formula; space group; system; method; remark; E_vac − E_CBM [eV]
Ca5S4Se(010) surface; C2/m; 4.0 Å thick film; HSE12s; -; 2.0
SnCsFBr2(010) surface; P21/m; 13.1 Å thick film; optB88-vdW; doubtful: the cells may differ in a second way, such as a distortion that only some of them made, so their differences needn't come from the stated change; 2.2